DFT results

Compound	Space group	Theory	Result
La$_{2}$NiPt$_{3}$Si$_{4}$	No. 115	r2SCAN	ρλ product along the least favorable axis 39.3 ×10⁻¹⁶ Ω m²
Y$_{3}$PtTe	No. 11	r2SCAN+rVV10	ρλ product along the least favorable axis 62.9 ×10⁻¹⁶ Ω m²
La$_{2}$Ni$_{3}$RhSi$_{4}$	No. 115	r2SCAN	ρλ product along the least favorable axis 38.1 ×10⁻¹⁶ Ω m²
BaPtBiSb	No. 63	r2SCAN+rVV10	ρλ product along the least favorable axis 60.6 ×10⁻¹⁶ Ω m²
La$_{8}$AsP$_{3}$S$_{4}$	No. 166	r2SCAN+rVV10	ρλ product along the least favorable axis 21.4 ×10⁻¹⁶ Ω m²
Ba2InSn8	P-1	r2SCAN	ρλ product along the least favorable axis 53.4 ×10⁻¹⁶ Ω m²
YZrCu$_{4}$	No. 47	r2SCAN	ρλ product along the least favorable axis 11.8 ×10⁻¹⁶ Ω m²
Pd2Pt3Ga	C2/m	r2SCAN	ρλ product along the least favorable axis 13.6 ×10⁻¹⁶ Ω m²
Ba2GeSe	Cmcm	r2SCAN+rVV10	ρλ product along the least favorable axis 741 ×10⁻¹⁶ Ω m²
SrIrSb	Pnma	r2SCAN	ρλ product along the least favorable axis 25.3 ×10⁻¹⁶ Ω m²
LaPtP	No. 194	r2SCAN	ρλ product along the least favorable axis 57.2 ×10⁻¹⁶ Ω m²
Ti$_{5}$Pt$_{6}$Zn	No. 71	r2SCAN	ρλ product along the least favorable axis 26.4 ×10⁻¹⁶ Ω m²
Ag3Sn4	C2/m	r2SCAN	ρλ product along the least favorable axis 14.4 ×10⁻¹⁶ Ω m²
Sc$_{5}$RhAl$_{4}$	No. 123	r2SCAN	ρλ product along the least favorable axis 33.7 ×10⁻¹⁶ Ω m²
Sr$_{3}$TiTa$_{2}$O$_{9}$	No. 12	r2SCAN+U	ρλ product along the least favorable axis 54.5 ×10⁻¹⁶ Ω m²
V$_{2}$RuIr	No. 63	r2SCAN	ρλ product along the least favorable axis 24.5 ×10⁻¹⁶ Ω m²
Rh$_{6}$ZnGa$_{5}$	No. 65	r2SCAN	ρλ product along the least favorable axis 22.8 ×10⁻¹⁶ Ω m²
Sc$_{2}$Fe$_{3}$Si	No. 194	r2SCAN	ρλ product along the least favorable axis 108 ×10⁻¹⁶ Ω m²
Sr$_{2}$MgRhZn$_{6}$	No. 166	r2SCAN	ρλ product along the least favorable axis 35.6 ×10⁻¹⁶ Ω m²
Mg$_{2}$RuIn	No. 71	r2SCAN	ρλ product along the least favorable axis 45.9 ×10⁻¹⁶ Ω m²
Pt2Cu3Zn3	Pmmm	r2SCAN	ρλ product along the least favorable axis 12.5 ×10⁻¹⁶ Ω m²
La$_{7}$Co$_{2}$Zn$_{2}$	No. 65	r2SCAN	ρλ product along the least favorable axis 20.8 ×10⁻¹⁶ Ω m²
Cr$_{3}$Mn$_{5}$	No. 65	r2SCAN	ρλ product along the least favorable axis 12.9 ×10⁻¹⁶ Ω m²; transport spin polarization P$_{t}$ 82 %
Sr$_{2}$Pt$_{4}$SnBi$_{3}$	No. 115	r2SCAN+rVV10	ρλ product along the least favorable axis 40.2 ×10⁻¹⁶ Ω m²